PBEsol ΔSCF on HSE06 geometries run on a-SiO2 on a-InGaZnO4, In atom (bonded to 4 O at 2.12 to 2.18 Å and 1 N at 2.14 Å; bonded to the added N; 0.9 Å into the amorphous InGaZnO4 from the interface) at an O vacancy with added NH (charge 0; 1.6 Å into the amorphous InGaZnO4 from the interface) in a stack (remark: atoms' shifts narrowly missed their lab check; one small model of the interface) finished: In 3d core-level shift relative to the same atom in the defect-free structure = -0.13 eV, initial-state part of the defect-induced In 3d BE shift (same atom, with vs. without the defect) = -0.08 eV, In 3d chemical shift due to final-state effects, relative to the same atom in the defect-free system = -0.05 eV
HSE06 ΔSCF on r2SCAN geometries run on amorphous In-Ga oxide (In:Ga = 2:1), In atom (with a share of the trapped electrons; neighbours O at 2.12, 2.14, 2.20, 2.24 and 2.36 Å; nearest metal Ga at 3.08 Å; 2.83 Å from the defect) at interstitial H (charge -1; as a hydroxyl; nearest metals In at 2.5 Å, Ga at 2.7 Å, In at 2.8 Å, In at 2.8 Å and Ga at 2.9 Å) (remark: not checked against measurements; a learned potential made the glass; it may ionize in a larger cell; metals trap two of the electrons, and in HSE06 such forms are almost never as stable as charge +1; includes a lasting rearrangement of the glass; without the cell's charged background, about 0.2 eV higher per unit of positive charge) finished: In 3d core-level shift (CLS) from the mean In binding energy in the pristine film = -0.20 eV